fragmentation of surface-bound Mo(HBr)(NH) into surface-bound Mo(NH) and HBr on the (001) face of beta-Mo$_2$N terminated by molybdenum and nitrogen | harmonic transition-state theory on optB88-vdW//rev-vdW-DF2 (remark: the same calculation in rev-vdW-DF2 missed its lab check on barriers; the program warned about an electronic state) | log10 k$_b$ (s⁻¹ per site, unit coverages) at 300 °C 11.0
MgO(100)-supported In_6 cluster (bare support), lowest flat-lying form | r2SCAN+rVV10 | smallest In-In separation within the cluster 2.92 angstrom | shortest distance to a surface O atom 2.48 angstrom | cluster charge by Bader (QTAIM) partitioning -0.25 e | net spin magnetisation of the cluster by Hirshfeld partitioning 0.0 μ_B | metal–support adhesion energy of the whole cluster, with the free cluster held in its adsorbed shape (positive if bound) 3.44 eV
alpha-alumina in R$\bar{3}$c, Y incorporated on the Al sublattice, neutral | DFT-HSE06 | Y self-force constant along the softest principal axis 17.5 eV/Å² | middle eigenvalue of the on-site force-constant matrix of Y 32.5 eV/Å² | maximum principal value of the onsite force-constant tensor Φ$_{ii}$ of the yttrium atom 32.5 eV/Å²
the gas-phase abstraction Ir(acac)(CO)2 + CH3 → Ir(CH3C(O)CHC(CH2)O)(CO)2 + CH4, acac: acetylacetonate | r2SCAN-D4//ωB97X-D3(BJ) (remark: the same calculation in ωB97M-V missed its lab check on transition metals' reaction enthalpies) | ΔH$_{rxn}$ at 298 K -49.4 kJ/mol
amorphous oxide of In and Zn in the atomic ratio 1:1, In atom (with a share of the trapped electrons; neighbours O at 2.13, 2.20, 2.25 and 2.26 Å; nearest metal In at 2.97 Å; 1.69 Å from the defect) at an O vacancy (charge 0; the missing O was bonded to 2 In and 1 Zn; nearest metals In at 1.7 Å, Zn at 1.7 Å, In at 1.8 Å, Zn at 3.4 Å and Zn at 3.5 Å) | r2SCAN ΔSCF (remark: not checked against measurements; a learned potential made the glass) | core-electron binding energy shift ΔCEBE of In 3d from the In mean in the defect-free film -0.25 eV
a shorted capacitor of polar (Pca21) Hf0.5Zr0.5O2 (001) between Ti-ended TiN(111) electrodes, 8 cation planes thick, ordered alloy, rock-salt TiN strained to fit the film, abrupt single-domain model, polarization counted from cubic fluorite, with 1/2 N added for each outermost cation at its top interface, polarized toward the top interface | PBEsol on r2SCAN+rVV10 geometries (remark: not checked against measurements; the reference film became distorted at an interface; includes any change in the interface's reconstruction) | energy change on adding nitrogen to the stoichiometric interface from N$_2$ at 0 K, no correction applied -3.51 eV per N added
bare Co(0001), reaction Ru(EtCp)2 → C14H17Ru* + H* (by C-H scission; Ru(EtCp)2 = bis(ethylcyclopentadienyl)ruthenium) at a full inhibitor layer of butanethiol (bound by BuSH → C4H9S* + ½ H2; 6.1 per nm²), less one molecule per cell,, 1.47 nm² cell | r2SCAN+rVV10 (remark: not checked against measurements; an unconfirmed saddle) | E$_{TS}$ relative to the separated reactants 1.07 eV | barrier height measured from the adsorbed state 1.65 eV | inhibitor-induced shift in transition-state energy (inhibited minus uninhibited surface, each at its best site) 1.69 eV
normal-density amorphous SiO$_2$ generated by bond switching, one CH4 molecule, at one cell's bottleneck, in a ring of 7 Si and 7 O atoms, centred 2.22 Å from the nearest atom of the undisturbed glass, closest contact H to O 2.11 Å | r2SCAN+rVV10 (remark: not checked against measurements; the glass is a bond-switching model) | activation energy of permeability (peak of the lowest-barrier path across the glass, gas-phase reference) 1.71 eV | migration energy E$_m$ (deepest site to the peak of the lowest-barrier path across the glass) 2.04 eV | ΔZPE (permeation barrier) 0.17 eV
silicon carbide in F$\bar{4}$3m, N_Si at the ESF on the (111) plane, charge +1 | DFT-r2SCAN | Bader charge of N at the site nearest the fault plane -0.61 e | nearest-neighbour distance of N at the site closest to the fault plane 1.68 angstrom | Q$_{Bader}$(N), far from the fault -0.61 e | N nearest-neighbour distance far from the fault plane 1.68 angstrom
crystalline MgCl$_2$ in R-3m, etch reaction MgCl2(s) + 2 CH3OH(g) → Mg(OCH3)2(g) + 2 HCl(g) | r2SCAN+rVV10 | ΔE$_{rxn}$ per atom removed (overall reaction) 4.47 eV
post-reactive complex for AlCl₃ + Zn(C₂H₅)₂ → Al(C₂H₅)Cl₂ + Zn(C₂H₅)Cl (ligand exchange, gas phase), spin-zero state | r2SCAN-D4//ωB97X-D3(BJ) (remark: not checked against measurements) | ΔH_298 with respect to the isolated reactants -137.3 kJ/mol
gaseous BeI2⁻, doublet, anion of: beryllium diiodide | ωB97X-D3(BJ) | harmonic vibrational wavenumber (mode 1 of 3, in increasing order) 80 1/cm | harmonic vibrational wavenumber (mode 2 of 3, in increasing order) 385 1/cm | harmonic vibrational wavenumber (mode 3 of 3, in increasing order) 535 1/cm